First-principles data

[PBEsol on HSE06 geometries] hexagonal GaN, B(Ga)-F(N) associate, charge +1, spin 1/2, about C1 symmetry, nucleus: Ga with 3 N at 1.95 to 1.96 Å, with the most spin (remark: this charge is never the stable one): ⁶⁹Ga quadrupole coupling constant = 36.2 MHz, local spin population from Voronoi analysis = 0.302 electrons